{"compound": "cubic Rh₂CuSb", "space_group": "Fm-3m", "method": "r2SCAN", "E_form [eV per atom]": -0.29}
{"compound": "θ-copper dialuminide", "space_group": "I4/mcm", "method": "r2SCAN", "abs. cross section per particle volume (small sphere in water, 400–700 nm) [μm²/μm³]": 8.0, "abs. cross section per particle volume (small sphere in water, 700–1350 nm) [μm²/μm³]": 3.3}